- AlB in R-3m: DFT-r2SCAN mass density 2.43 g cm⁻³, energy above the lowest-energy combination of other phases 267 meV/atom, energy of cohesion 4.67 eV per atom, total DOS at the Fermi energy 0.23 per eV per atom
- MnGeO4 in #51: DFT-r2SCAN shear modulus G 137 GPa, modulus of elasticity in tension 349 GPa
- GeRu2O5 in #15: DFT-r2SCAN mass density 7.08 g cm⁻³, energy of cohesion 5.01 eV per atom
- GaZnAsS in #160: DFT-HSE06 magnetization M 0.00 μ_B/atom
- MoSrO2 in #123: r2SCAN+U mass density 6.05 g cm⁻³, energy above the lowest-energy combination of other phases 154 meV/atom
- TiSi2O5 in #1: r2SCAN+U enthalpy of formation -2.97 eV per atom
- Co2LaF7 in #4: r2SCAN+U highest magnetic moment on any atom 2.65 μ_B, saturation magnetization 0.00 T, magnetic energy difference ΔE = E_other − EFM (lowest-energy other order) -7 meV per magnetic atom
- Cu3BaSbO5 in #17: DFT-r2SCAN theoretical Eg 0.00 eV
- Cu3HoPb2Sr2O8 in #123: DFT-HSE06 (remark: 4f levels left out) theoretical Eg (direct) 2.20 eV
- Zn2V in #191, (0001) face: r2SCAN+D4 surface energy 1.82 J m-2
- Au3CuNbAs3 in #12: r2SCAN+rVV10 mass density 11.61 g cm⁻³, energy above the lowest-energy combination of other phases 115 meV/atom, energy of cohesion 4.08 eV per atom, total DOS at the Fermi energy 0.29 per eV per atom
- Mn4ZrHf in #160: DFT-r2SCAN magnetization M 0.73 μ_B/atom